cubic Mo (molybdenum) (No. 229), interstitial bromine atom, at 1 bar Br2, assuming no compound formation | RPBE on rescaled r²SCAN geometries (remark: not checked against measurements; the small cell strains the interstitial, raising its energy) | base-10 logarithm of the solid solubility of bromine at 100 °C in atoms per matrix atom: -119.3 | base-10 logarithm of the solid solubility of bromine at 400 °C in atoms per matrix atom: -67.9 | base-10 logarithm of the solid solubility of bromine at 800 °C in atoms per matrix atom: -44.0
cubic Rh (metallic rhodium) (No. 225), interstitial bromine atom, at 1 bar Br2, assuming no compound formation | r²SCAN (remark: not checked against measurements; the small cell strains the interstitial, raising its energy) | base-10 logarithm of the solid solubility of bromine at 100 °C in atoms per matrix atom: -100.9 | base-10 logarithm of the solid solubility of bromine at 400 °C in atoms per matrix atom: -58.3 | base-10 logarithm of the solid solubility of bromine at 800 °C in atoms per matrix atom: -38.5
Ir (Fm-3m), Br trapped at a vacancy, vacancies in equilibrium, under 1 bar each of HBr and H2, if no compound forms | r²SCAN (remark: not checked against measurements) | base-10 logarithm of the solid solubility of bromine at 100 °C in atoms per matrix atom: -76.9 | base-10 logarithm of the solid solubility of bromine at 400 °C in atoms per matrix atom: -44.3 | base-10 logarithm of the solid solubility of bromine at 800 °C in atoms per matrix atom: -29.1
tetragonal CuAl2 (copper dialuminide) (No. 140), interstitial bromine atom, HBr and H2 partial pressures of 1 bar each, compound formation neglected | RPBE on rescaled r²SCAN geometries (remark: not checked against measurements; the small cell strains the interstitial, raising its energy) | base-10 logarithm of the solid solubility of bromine at 100 °C in atoms per matrix atom: -45.7 | base-10 logarithm of the solid solubility of bromine at 400 °C in atoms per matrix atom: -27.8 | base-10 logarithm of the solid solubility of bromine at 800 °C in atoms per matrix atom: -19.4
hexagonal Ru (elemental ruthenium) (No. 194), interstitial bromine atom, at 1 bar Br2, assuming no compound formation | r²SCAN (remark: not checked against measurements; the small cell strains the interstitial, raising its energy) | base-10 logarithm of the solid solubility of bromine at 100 °C in atoms per matrix atom: -133.8 | base-10 logarithm of the solid solubility of bromine at 400 °C in atoms per matrix atom: -76.5 | base-10 logarithm of the solid solubility of bromine at 800 °C in atoms per matrix atom: -49.9
cubic W (wolfram) (No. 229), Br at a vacancy trap site, vacancies in thermal equilibrium, Br2 partial pressure of 1 bar, neglecting compound formation | r²SCAN+rVV10 on rescaled r²SCAN geometries (remark: not checked against measurements) | base-10 logarithm of the solid solubility of bromine at 100 °C in atoms per matrix atom: -68.3 | base-10 logarithm of the solid solubility of bromine at 400 °C in atoms per matrix atom: -39.5 | base-10 logarithm of the solid solubility of bromine at 800 °C in atoms per matrix atom: -26.1
orthorhombic TiSi2 (titanium disilicide) (No. 70), interstitial bromine atom, kick-out configuration with Br on the Si site, in equilibrium with 1 bar HBr and 1 bar H2, provided no compound precipitates | RPBE on rescaled r²SCAN geometries (remark: not checked against measurements) | base-10 logarithm of the solid solubility of bromine at 100 °C in atoms per matrix atom: -70.6 | base-10 logarithm of the solid solubility of bromine at 400 °C in atoms per matrix atom: -41.5 | base-10 logarithm of the solid solubility of bromine at 800 °C in atoms per matrix atom: -27.9